At the PBEsol (partly with r²SCAN force constants) + T-matrix level, substitutional I on the C site in 3C-carborundum (F-43m) (charge +3) (remark: not checked against measurements; the defect's scattering is probably a little low; a weak resonance can come from the cell's size; from a small supercell, whose images affect the defect strongly) shows a frequency of resonant phonon scattering of 3.7 THz. At the PBEsol (partly with r²SCAN force constants) + T-matrix level, substitutional C on the Si site in zinc-blende Ge0.5Si0.5 (F-43m) (ordered model, neutral) (remark: not checked against measurements; the real, disordered material conducts heat much less well) shows a frequency of resonant phonon scattering of 4.4 THz. At the HSE06 (partly with r²SCAN force constants) + T-matrix level, substitutional Cl on the P site in cubic aluminum monophosphide (charge +2) (remark: not checked against measurements; the defect's scattering is probably a little low; a weak resonance can come from the cell's size) shows a frequency of resonant phonon scattering of 2.5 THz. According to HSE06 (partly with r²SCAN force constants) + T-matrix, substitutional As on the O site in ZnO (zinc monoxide) (charge -1) (remark: not checked against measurements; the defect's scattering is probably a little low; a weak resonance can come from the cell's size) has a frequency of resonant phonon scattering of 2.0 THz. According to HSE06 (partly with r²SCAN force constants) + T-matrix, substitutional W on the Al site in AlN (aluminium nitride) (charge +3) (remark: not checked against measurements; the defect's scattering is probably a little low; a weak resonance can come from the cell's size) has a frequency of resonant phonon scattering of 3.4 THz. According to PBEsol (partly with r²SCAN force constants) + T-matrix, substitutional C on the Ga site in GaAs (gallium monoarsenide) (charge +1) (remark: not checked against measurements; the defect's scattering is probably a little low; a weak resonance can come from the cell's size) has a frequency of resonant phonon scattering of 3.5 THz. At the HSE06 (partly with r²SCAN force constants) + T-matrix level, a substitutional S impurity in Si (elemental silicon) (charge +1, 1 unpaired electron) (remark: not checked against measurements; leaves out scattering by the defect's spin or reorientation; from a small supercell, whose images affect the defect strongly) shows a frequency of resonant phonon scattering of 2.4 THz. At the HSE06 (partly with r²SCAN force constants) + T-matrix level, Cr on Si's site in beta-Si3N4 (P63/m) (neutral, 2 unpaired electrons) (remark: not checked against measurements; leaves out scattering by the defect's spin or reorientation; this method makes the pure crystal's conductivity far too high) shows a frequency of resonant phonon scattering of 5.3 THz. At the r²SCAN + T-matrix level, substitutional Si on the B site in zinc-blende boron nitride (charge +1) (remark: not checked against measurements; the defect's scattering is probably a little low; a weak resonance can come from the cell's size) shows a frequency of resonant phonon scattering of 12 THz. At the PBEsol (partly with r²SCAN force constants) + T-matrix level, substitutional Co on the Al site in α-aluminum(III) oxide (charge -1, 3 unpaired electrons) (remark: not checked against measurements; the defect's scattering is probably a little low; a weak resonance can come from the cell's size; leaves out scattering by the defect's spin or reorientation) shows a frequency of resonant phonon scattering of 5.2 THz. According to HSE06 (partly with r²SCAN force constants) + T-matrix, Si in an interstitial position in zinc-blende boron monophosphide (F-43m) (charge +2) (remark: not checked against measurements; from a small supercell, whose images affect the defect strongly; the force constants are rough) has a frequency of resonant phonon scattering of 5.8 THz. At the PBEsol (partly with r²SCAN force constants) + T-matrix level, substitutional C on the Al site in AlSb (aluminium antimonide) (charge +1) (remark: not checked against measurements; the defect's scattering is probably a little low; a weak resonance can come from the cell's size) shows a frequency of resonant phonon scattering of 2.9 THz.